interstitial O near the interface of orthorhombic Hf0.5Zr0.5O2(100) on amorphous SiO2, 0.8 Å into the amorphous SiO2 from interface 2, bonded to 1 O + 1 Si at charge +2, bonded to 1 Hf + 2 Si at charge -2 / HSE06 (remark: one site in one model; this method missed its lab check) / isotropic O-17 hyperfine coupling of the atom with the most spin (charge state +1) -54.7 MHz
Ga_Si near the SiO2/GaN heterointerface on the polar faces, depth 2.0 Å in a-SiO2 from interface 1 with the Ga face (0001) of GaN, site with 4 O neighbours / HSE06 (remark: one site in one model; this method missed its lab check) / isotropic O-17 hyperfine coupling of the atom with the most spin (charge state 0) -55.8 MHz
Zn_Al point defect close to the interface of amorphous Al2O3 on amorphous InGaZn4O7, 4-coordinated site (all O) in amorphous Al2O3, 0.1 Å away from interface 2 / HSE06 (remark: one site in one model; this method missed its lab check) / isotropic O-17 hyperfine coupling of the atom with the most spin (charge state 0) -52.1 MHz
Al_Hf point defect close to the interface of amorphous HfO2 on amorphous Al2O3, 6-coordinated site (all O) in amorphous HfO2, 5.5 Å away from interface 2 / HSE06 (remark: one site in one model; this method missed its lab check) / isotropic O-17 hyperfine coupling of the atom with the most spin (charge state 0) -62.1 MHz
O at an interstitial site near the interface between (0001)-oriented 4H-SiC and its Al2O3 overlayer, Al2O3/4H-SiC(000-1) C-face interface 2, 5.2 Å into the amorphous Al2O3, neighbours 2 Al at q = 0 and 3 Al at q = -2 / HSE06 (remark: one site in one model; this method missed its lab check) / isotropic O-17 hyperfine coupling of the atom with the most spin (charge state -1) -69.2 MHz
O_i near the a-Al2O3/a-SiO2 interface, 3.4 Å into amorphous Al2O3 from interface 1, bonded to 1 O + 1 Si at charge +1 and to 2 Si at charge -2 / HSE06 (remark: one site in one model; its depth differs with its charge; this method missed its lab check) / isotropic O-17 hyperfine coupling of the atom with the most spin (charge state +1) -54.0 MHz
O_i near the a-HfO2/a-InGa3Zn2O8 interface, depth 2.5 Å in a-HfO2 from interface 1, q = +2: 2 Hf and 1 O neighbours, q = -2: 3 Hf and 1 Zn neighbours / HSE06 (remark: one site in one model; the defect moves or rebonds away from this site; this method missed its lab check) / isotropic O-17 hyperfine coupling of the atom with the most spin (charge state -1) -40.1 MHz
Zn_Hf point defect close to the interface of amorphous HfO2 on amorphous InGaZnO4, 6-coordinated site (all O) in amorphous HfO2, 1.3 Å away from interface 2 / HSE06 (remark: one site in one model; this method missed its lab check) / isotropic O-17 hyperfine coupling of the atom with the most spin (charge state +1) -66.3 MHz
Ga_Hf point defect close to the interface of amorphous HfO2 on amorphous In3GaZn2O8, 6-coordinated site (all O) in amorphous HfO2, 1.2 Å away from interface 2 / HSE06 (remark: one site in one model; this method missed its lab check) / isotropic O-17 hyperfine coupling of the atom with the most spin (charge state 0) -57.5 MHz
O_i near the a-Al2O3/a-InGa3Zn2O8 interface, 2.2 Å into amorphous InGa3Zn2O8 from interface 1, bonded to 1 Al + 1 In + 1 Zn at charge +2 and to 2 Al + 1 Ga + 1 Zn at charge -2 / HSE06 (remark: one site in one model; its depth differs with its charge; this method missed its lab check) / isotropic O-17 hyperfine coupling of the atom with the most spin (charge state -1) -71.8 MHz